DFT results

At the r²SCAN + Landauer transport level, F at the Σ5 (210)[001] symmetric tilt grain boundary in fcc Cu (Cu-site substitution, solute areal density 1.17 nm⁻²) (remark: this method missed its lab check on pure metals' clean boundaries) shows a solute contribution to the specific grain boundary resistance of 0.113 fΩ m², a specific resistance (resistance × area) of 0.255 fΩ m², a mean electron reflectivity of 22.8 % and a Landauer conductance per unit area of 0.8939 ×10¹⁵ S/m².

According to LAK + Landauer transport, S at the Σ3 (112)[1-10] symmetric tilt grain boundary (coherent twin) in bcc Mo (Mo-site substitution, solute areal density 8.22 nm⁻²) (remark: the same calculation in r2SCAN missed its lab check on pure metals' clean boundaries; the solute changed the boundary's structure; may not be converged) has a solute contribution to the specific grain boundary resistance of 0.597 fΩ m², a specific resistance (resistance × area) of 1.27 fΩ m², a mean electron reflectivity of 59.5 % and a Landauer conductance per unit area of 0.4672 ×10¹⁵ S/m².

According to PBEsol + Landauer transport, NiAl (CsCl prototype) with Ni replaced by Al at the Σ5 [001](210) STGB (boundary loaded with 5.45 solute atoms per nm²) (remark: the same calculation in r2SCAN missed its lab check on pure metals' clean boundaries; the solute changed the boundary's structure; may not be converged) has a solute contribution to the specific grain boundary resistance of 0.241 fΩ m², a specific resistance (resistance × area) of 1.02 fΩ m², a mean electron reflectivity of 51.1 % and a Landauer conductance per unit area of 0.4995 ×10¹⁵ S/m².

At the r²SCAN + Landauer transport level, RuAl (CsCl structure) Σ3 (111)[1-10] STGB containing Mn substituted for Al (boundary loaded with 1.62 solute atoms per nm²) (remark: this method missed its lab check on pure metals' clean boundaries; the solute hardly binds there; the solute's site lies off the boundary plane; what a magnetic solute adds depends strongly on the functional; may not be converged) shows a solute contribution to the specific grain boundary resistance of 0.12 fΩ m², a specific resistance (resistance × area) of 1.63 fΩ m², a mean electron reflectivity of 69.3 % and a Landauer conductance per unit area of 0.4262 ×10¹⁵ S/m².

According to LAK + Landauer transport, W at the symmetric tilt GB in hcp Ru with boundary plane (11-21) and tilt axis [1-100] (Ru-site substitution, solute areal density 1.19 nm⁻²) (remark: the same calculation in r2SCAN missed its lab check on pure metals' clean boundaries; may not be converged) has a solute contribution to the specific grain boundary resistance of 0.042 fΩ m², a specific resistance (resistance × area) of 0.440 fΩ m², a mean electron reflectivity of 40.8 % and a Landauer conductance per unit area of 0.9285 ×10¹⁵ S/m².

According to r²SCAN + Landauer transport, B at the Σ5 (210)[001] symmetric tilt grain boundary in fcc Rh (interstitial solute, N/A = 3.1 nm⁻²) (remark: this method missed its lab check on pure metals' clean boundaries; may not be converged) has a solute contribution to the specific grain boundary resistance of 0.037 fΩ m², a specific resistance (resistance × area) of 0.346 fΩ m², a mean electron reflectivity of 44.9 % and a Landauer conductance per unit area of 1.297 ×10¹⁵ S/m².

At the r²SCAN + Landauer transport level, Al substituting for Sc at the asymmetric 35.4° grain boundary (1 -4 1)/(-11 -4 5) (Σ27) in L12 Al3Sc (areal antisite concentration of 1.88 nm⁻², lowest-energy geometry obtained) (remark: this method missed its lab check on pure metals' clean boundaries; includes any change in the boundary's own structure) shows a solute contribution to the specific grain boundary resistance of -0.063 fΩ m².

According to r²SCAN + Landauer transport, S substituting for Co at the Σ3 (112)[1-10] symmetric tilt grain boundary in fluorite CoSi2 (boundary loaded with 2.89 solute atoms per nm²) (remark: this method missed its lab check on pure metals' clean boundaries; may not be converged) has a solute contribution to the specific grain boundary resistance of 0.89 fΩ m², a specific resistance (resistance × area) of 2.60 fΩ m², a mean electron reflectivity of 67.8 % and a Landauer conductance per unit area of 0.2610 ×10¹⁵ S/m².

According to r²SCAN + Landauer transport, B at the Σ11 (113)[1-10] STGB of Ir (fcc) (interstitial solute, N/A = 2.72 nm⁻²) (remark: this method missed its lab check on pure metals' clean boundaries; may not be converged) has a solute contribution to the specific grain boundary resistance of 0.005 fΩ m², a specific resistance (resistance × area) of 0.289 fΩ m², a mean electron reflectivity of 37.1 % and a Landauer conductance per unit area of 1.282 ×10¹⁵ S/m².

At the LAK + Landauer transport level, the C11b MoSi2 (112)[1-10] symmetric tilt GB with Ta on Mo sites (boundary loaded with 4.89 solute atoms per nm²) (remark: the same calculation in r2SCAN missed its lab check on pure metals' clean boundaries; may not be converged; sensitive to the cell, as the crystal has few channels) shows a solute contribution to the specific grain boundary resistance of 38.4 fΩ m², a specific resistance (resistance × area) of 54.8 fΩ m², a mean electron reflectivity of 86.4 % and a Landauer conductance per unit area of 0.01578 ×10¹⁵ S/m².